Compound  Space group  System  Functional  Remark  Result
CaSrBiAsO₆  R3  -  SCAN  -  calculated direct band gap 3.080 eV
Ga₂Se₂Te  I4₁md  +1% uniaxial strain along [001], other dimensions held  GGA-PBEsol  without LO-TO splitting  highest Γ-point phonon frequency 282 cm^-1
LiAgTe  F-43m  -  SCAN0  -  calculated band-gap energy 2.0 eV
Pd₄SiGe₃  Pmm2  -  r²SCAN  -  formation enthalpy 0.4 eV/atom
YRhSe  F-43m  -  SevenNet-0 (machine-learned potential)  -  lowest optical phonon frequency at Γ (imaginary shown as negative) 111.0 cm^-1
Zr₃SSe₃Te₂  P3m1  -  rVV10  without LO-TO splitting  highest Γ-point phonon frequency 281 cm^-1
MgScAuCu  F4̄3m  -  revTPSS  -  formation enthalpy -0.4 eV/atom
V₃Pd₄  P6/mmm  -  LDA  -  DOS near EF (about ±0.2 eV) 0.820 states/eV per atom
InAu2Sb  R-3m  +0.8% uniaxial strain along [1-100]  LDA  doubtful: it relaxed to a cell whose proportions differ from the given one's by over 8%  V/N 22 Å³/atom
Zn2CdO3  Cmc21  -  SevenNet-0+D3(BJ) (machine-learned potential)  -  Γ-point frequency of the computational cell's topmost phonon branch 517.0 cm^-1; mixing enthalpy with respect to P63mc ZnO and P63mc CdO -2.445 meV/atom
YInSb2S8  C2/m  -  rVV10  -  formation enthalpy -0.6 eV/atom
KHI₂  I4/mcm  -1.5% biaxial strain in the (001) plane  GGA-PBEsol  -  lowest optical phonon frequency at Γ (imaginary shown as negative) 25.32 cm^-1; ⟨ε∞⟩ 3.718; static refractive index n(0) averaged over directions 1.928; refractive index difference ne − no -0.322
V₅Mo₂  I4/mmm  on the lattice of Ta5Mo2  OFR2  -  DOS near EF (about ±0.2 eV) 1.702 states/eV per atom
LiVOsGe  F4̄3m  -  GGA-PBEsol  -  GH 85.77 GPa; VRH Young's modulus 224.8 GPa; elastic tensor component C11 262.9 GPa; elastic tensor component C12 165.6 GPa; elastic tensor component C44 125.3 GPa; ν_VRH 0.311
KHBrI  P1  -  GGA-PBEsol  -  total (electronic + ionic) dielectric constant 7
SnGePAs  R3m  on the lattice of ZnGePAs  N12  -  DOS near EF (about ±0.2 eV) 0.635 states/eV per atom; mean Fermi velocity ⟨vF⟩ 6.676 10⁵ m/s